| Crystal | Space group | System | Theory | Remark | Result |
|---|---|---|---|---|---|
| VBa3O5 | I4/mcm | neutral interstitial Ba (Ba(i)), 36 atoms/cell | HSE06 hybrid DFT | - | largest atomic shift in the host crystal 1.407 Å |
| RaWF6 | R-3m | neutral Li interstitial, 24-atom cell, from the pure elements | r2SCAN meta-GGA | - | ΔEf -0.69 eV |
| AgNi3Al4 | P-4m2 | - | mBEEF | - | theoretical band gap 0.00 eV |
| AsS2 | P2_1 | Te incorporated on the S sublattice (Te(S)) (site 6 of 8), 2.08% Te doping | HSE06+D3(BJ) | - | theoretical largest eigenvalue gap in the neighborhood of the Fermi level 1.818 eV; theoretical energy gap between occupied and unoccupied states 1.818 eV |
| MgNiIn | Pnma | (100) surface, 12.8 Å film | DFT (PBEsol) | - | density of states within about 0.2 eV of the Fermi energy 0.614 states/eV per atom |
| Ca2LaIr | Pnma | (001) surface, 9.8 Å film | HSE06 hybrid DFT | - | theoretical band gap 0.00 eV |
| Sn2BeMgAs4 (100) surface | I-4 | film thickness 5.8 Å | DFT (PBEsol) | - | theoretical band gap 0.49 eV |
| rutile GeO2 | P42/mnm | Mo substituting for Ge, 1 in 16 | DFT (PBEsol) | doubtful: differences from other cells or methods may come from unequal k-meshes, smearings or other settings | maximum site-projected spin moment 1.084 μ_B |
| LiCuAl2Se4 | I-4 | neutral Li vacancy, 64-atom cell | DD-RSH-CAM | - | theoretical largest eigenvalue gap in the neighborhood of the Fermi level 2.983 eV; maximum site-projected spin moment 0.066 μ_B |
| Zr5Zn | P4/mmm | - | DFT (PBEsol) | - | bulk elastic modulus 100 GPa |
| FeAl2 | Fd-3m | Ga substituting for Al (14-fold site), 1 in 16 | BLYP | - | density of states within about 0.4 eV of the Fermi energy 0.632 states/eV per atom; total magnetic moment per cell 0.001 μ_B; maximum site-projected spin moment 0.009 μ_B |
| MgGa2 | - | (0001) film, about 10 Å thick, with Sn for the outermost Ga | r2SCAN meta-GGA | - | density of states within about 0.2 eV of the Fermi energy 0.316 states/eV per atom |
| AgAuTiMg | F-43m | Cu incorporated on the Ag sublattice (Cu(Ag)), 1 out of 8 | HSE06 hybrid DFT | - | density of states within about 0.4 eV of the Fermi energy 0.460 states/eV per atom |
| In2Zn | Fm-3m | Hg incorporated on the In sublattice (Hg(In)), 1 out of 16 | r2SCAN meta-GGA | doubtful | density of states within about 0.4 eV of the Fermi energy 0.328 states/eV per atom |
| Sn3Se4 | R-3m | - | r2SCAN+rVV10 | - | density of states within about 0.4 eV of the Fermi energy 0.415 states/eV per atom |
| MoNbTaP3 | Amm2 | - | r2SCAN+SOC | - | density of states within about 0.2 eV of the Fermi energy 0.286 states/eV per atom |
| Sr3Cu2O5 | Immm | - | HSE06 hybrid DFT | - | density of states within about 0.2 eV of the Fermi energy 0.156 states/eV per atom |
| W2Si3Ge (010) surface | Amm2 | film thickness 4.6 Å | DFT (PBEsol) | - | vacuum work function 4.68 eV |
| Mg2GeO4 (magnesium orthogermanate) | Pbam | neutral Mg vacancy (V(Mg)), 28 atoms/cell | r2SCAN meta-GGA | - | total magnetic moment per cell 2 μ_B |
| Co3GaAl3 | R-3m | In substituting for Ga, 1 in 4 | r2SCAN meta-GGA | - | density of states within about 0.4 eV of the Fermi energy 0.399 states/eV per atom; spin polarisation of the electronic states near the Fermi level 21.85 %; total magnetic moment per cell 4.355 μ_B; maximum site-projected spin moment 0.575 μ_B |
| Ga4TeS3 | P3m1 | As incorporated on the Te sublattice (As(Te)), 1 out of 4 | DFT-LDA | doubtful: it includes the strain energy of another functional's geometry | substitution energy 0.13 eV |
| NbTi | - | (110)-cut slab, about 14 Å thick, with tantalum in place of the outermost niobium | HSE06 hybrid DFT | - | theoretical band gap 0.00 eV |
| SrAg4Ge2 | P2/m | neutral O interstitial, 28-atom cell, from the pure elements | DFT-LDA | doubtful: it includes the strain energy of another functional's geometry | ΔEf -2.43 eV |
| RhEuSi3 (100) surface | I4mm | film thickness 8.3 Å | r2SCAN meta-GGA | doubtful: it includes the strain energy of another functional's geometry | E_surf 1.18 J/m² |